Crystal  Space group  Case  Functional  Remark  Result
tetragonal AgCu9 (110) surface  P4/mmm  film thickness 3.7 Å  GGA-PBEsol  doubtful  density of states within about 0.2 eV of the Fermi level 0.244 states/eV per atom
Hf2Ni4ZnIn  -  film, in (10-10) orientation,, thickness ≈ 7 Å  HSE  -  density of states within about 0.2 eV of the Fermi level 0.350 states/eV per atom
triclinic Ti13Ni2  P-1  Mo_Ti center (next to 3 Ni and 11 Ti), doped with 7.69% molybdenum  r²SCAN  -  density of states within about 0.4 eV of the Fermi level 1.149 states/eV per atom
hexagonal Ca6NiSb2 (10-10) surface  P-62m  film thickness 14.2 Å  HSE  -  theoretical band gap 0.00 eV
NiCo2Se4  I41/amd  Sb substituting for Se, 1 in 16  N12  -  density of states within about 0.4 eV of the Fermi level 0.582 states/eV per atom
orthorhombic ordered In0.2Ga0.8Sb  Imm2  -  SevenNet-l3i5 (machine-learned potential)  -  elastic Debye temperature 183.3 K
rhombohedral InAlPSb (11-20) surface  R3m  film thickness 4.2 Å  r²SCAN  -  ionization energy 5.57 eV
hexagonal LaYO3  P6/mmm  -  SevenNet-0 (machine-learned potential)  -  volume 20.7 Å³/atom